First-principles data

When Ga in place of one Ti atom 0.2 Å below the Si/Ti-terminated Ti5Si3(0001) surface is calculated with BEEF-vdW on rescaled rev-vdW-DF2 geometries (remark: the same calculation in rev-vdW-DF2 missed its lab check on pure metals), the substitution energy (Ga taken from gaseous GaH3 minus 3/2 H2, Ti returned to solid Ti) is -1.14 eV and the segregation energy (from the like site 5.1 Å deep, negative if this site is favored) is -1.56 eV.
We ran r2SCAN on Ag_Y in rhombohedral yttrium oxide fluoride (remark: this charge state isn't settled) and found that its Bader charge of the Ag atom (defect charge +3) is 1.25 e and its Bader charge of the Ag atom (defect charge 0) is 1.22 e.
We ran HSE06 on r2SCAN geometries on an In atom (neighbours O at 2.05, 2.06 and 2.08 Å; nearest metal In at 3.19 Å; 1.56 Å from the defect) with the most spin in its sphere at an O vacancy with one H 3.4 Å away (charge 0; as H on metal; the missing O was bonded to 3 In and 1 Ga; the metals nearest to the vacant site are In at 1.6 Å, Ga at 2.2 Å, In at 2.3 Å, In at 3.3 Å and Ga at 3.6 Å) in amorphous InGaO_x (In/Ga = 1/1) (remark: not checked against measurements; a learned potential made the glass; this method's Ga and In couplings were 30 to 70% too small in two measured radicals; the isotropic part lacks core polarization; this form is never the stable one in HSE06) and found that its isotropic ¹¹⁵In hyperfine coupling is 3401 MHz, its principal ¹¹⁵In hyperfine value (smallest in size) is 3296 MHz, its principal ¹¹⁵In hyperfine value (middle in size) is 3297 MHz and its principal ¹¹⁵In hyperfine value (largest in size) is 3611 MHz.
When the second transition state in the aqueous cleavage of the Si-N bond of Si(NHSiH3)(OH)2-NHSiH3 (a cluster model of silicon nitride) by HO2⁻ (keeping its O-O bond) (3 further explicit waters, etchant at 1 mol/L, associative path; at this point: H transfer) is calculated with B3LYP-D4/C-PCM, the Si-N distance (bond to the leaving group) is 1.851 Å and the magnitude of the imaginary frequency is 849 cm-1.